[PBEsol at r2SCAN's lattice] 4H-SiC (P63mc), S on C's site next to interstitial N, 4H polytype, charge -1, Cs symmetry: mean distance from N to 4 Si neighbours (for the defect's N) = 1.785 Å